First-principles data

amorphous indium zinc oxide with an atomic In:Zn ratio of 1:2, O atom (bonded to 2 In and 2 Zn; 3.56 Å from the defect) at an O vacancy holding two H (charge +2; as one H on metal and a hydroxyl; the missing O was bonded to 2 In and 2 Zn; nearest metals Zn at 1.9 Å, In at 2.4 Å, Zn at 2.7 Å, In at 2.7 Å and Zn at 3.1 Å) by r2SCAN (remark: not checked against measurements; a learned potential made the glass; without the cell's charged background, about 0.2 eV higher per unit of positive charge; with the core hole its sign may differ) -> initial-state O 1s core-level binding energy shift relative to the O average in the defect-free film 0.24 eV, O 1s BE shift (initial state only, same atom, defective minus pristine) 0.29 eV